DFT results

Ti2C (P63mc, hexagonal), without spin polarization | r2SCAN meta-GGA | volume: 13.2 Å³/atom
In16PbSe7S16 (10-1) surface (C2, monoclinic) | r2SCAN meta-GGA | surface energy σ: 0.37 J m-2